DFT results

At the PET-MAD-S 1.6 (machine-learned potential) level, an indium substitutional on germanium in orthorhombic ordered Sn0.125Ge0.125Si0.75 (Amm2, orthorhombic) (1 in 4) shows a substitution energy of 0.63 eV. At the DFT-PBEsol level, an indium substitutional on germanium in tetragonal HfGeO4 (I4_1/amd, tetragonal) (1 in 8) shows a net spin moment of the cell of 1 μB and a largest spin moment on one atom of 0.116 μB. At the OFR2 level, a neutral germanium vacancy (site 1 of 4) in monoclinic ordered Sn0.2Ge0.8S0.8Se0.2 (Cm, monoclinic) (30-atom cell, from the pure elements) (remark: doubtful: it includes the strain energy of another functional's geometry) shows a defect formation energy of 0.01 eV. At the DFT-r2SCAN level, the (001) surface of TiW2 (I4/mmm) (19.0 Å film) shows a density of states within about 0.2 eV of the Fermi level of 1.057 states/eV per atom. At the DFT-PBEsol level, the (110) facet of cubic ordered Si0.5Sn0.5 (I2_13, cubic) (10.1 Å film, hydrogen-capped) shows a surface energy relative to the bulk and H2 molecules of 0.369 J/m². According to WC, a zinc substitutional on aluminum in tetragonal AlAu (I4/mcm, tetragonal) (1 in 16) (remark: doubtful: it includes the strain energy of another functional's geometry) has a substitution energy of 0.80 eV. According to OFR2, a phosphorus substitutional on tellurium in tetragonal Y5Te (P4/mmm, tetragonal) (1 in 4) has a density of states within about 0.4 eV of the Fermi level of 1.343 states/eV per atom. At the DFT-r2SCAN level, a neutral gallium vacancy (site 4 of 5) in triclinic Ga9Ag3Sr (P-1, triclinic) (26-atom cell) (remark: doubtful: a label or description may not fit the structure that was computed) shows a density of states within about 0.4 eV of the Fermi level of 0.308 states/eV per atom.